Computed values

When Cu2ZnSiTe4 (space group I-4, tetragonal) is calculated with r2SCAN with spin-orbit coupling, the split-off energy Δ0 at the VBM in r²SCAN is 0.552 eV, the r2SCAN spin splitting at the valence band maximum is 0.000 meV, the r²SCAN linear spin-splitting constant α_VBM is 0.10 eV Å, the r2SCAN Rashba fraction of the VBM spin texture is 0.00 % and the fraction of the valence-band-edge spin texture along a single axis (r2SCAN) is 50 %.
We ran r2SCAN with spin-orbit coupling on CuAu-I ordered InGaAs2 and found that its split-off energy Δ0 at the VBM in r²SCAN is 0.338 eV, its r2SCAN spin splitting at the valence band maximum is 0.000 meV, its r²SCAN linear spin-splitting constant α_VBM is 0.05 eV Å, its r2SCAN Rashba fraction of the VBM spin texture is 0.00 % and its r2SCAN spin splitting at the conduction band minimum is 0.000 meV.